compound, symmetry, method, remark, ΔH_mix relative to Bi2Se3 (Pnma) and Bi2S3 (Pnma) [meV/atom]
Bi2SeS2, "Pnma, #62", DFT-PBE, doubtful: it includes the strain energy of another functional's geometry, -0.782